compound, space group, case, functional, remark, result
monoclinic Cu2 Ge1 S6 Sb2, Cm, (001) surface plane, r²SCAN+rVV10, -, surface formation energy 0.4 J/m2
AlCrGeSe5, C2/m, -, r²SCAN+rVV10, -, volume per atom 25 Å³/atom
ScCr2Co, R-3m, no spin, r²SCAN, -, formation energy 0.3 eV per atom
CuSeS3, C2, -, r²SCAN+rVV10, -, D_calc 3.42 g/cm3; E_hull (compound itself excluded from the hull) 157 meV atom⁻¹; cohesive energy (E_coh) 3.18 eV per atom
tetragonal Al2 Co5 Te3, P4/mmm, -, r²SCAN+rVV10, the magnetic order is undecided, max. atomic moment 2.06 μB; magnetisation μ0M 0.00 T; modulus of the electron spin polarization P(EF) 0.00 %; magnetic energy difference ΔE = E_other − EFM (lowest-energy other order) -1 meV per magnetic atom
rhombohedral Al4 Co2 Mn1, R3̄m, -, r²SCAN, -, volume per atom 13 Å³/atom
AlB8, P21/c, -, r²SCAN, -, computed band gap 0.0 eV
Mo2Be6C5, R-3m, -, r²SCAN, -, shear modulus of elasticity 248 GPa; E-modulus 565 GPa
monoclinic Al1 Cr1 Fe1 Sc1 Te6, P2₁/c, -, r²SCAN+rVV10, -, "computed smallest direct band-gap energy Eg,dir 0.65 eV"
orthorhombic Ga3 La1 O6, Pna2₁, -, r²SCAN, -, volume per atom 14 Å³/atom
triclinic N1 O7 Ta2, P1̄, -, r²SCAN+rVV10, -, volume per atom 13 Å³/atom
AgScS2, C2, (111) surface, r²SCAN, may be polar, surface formation energy 0.5 J/m2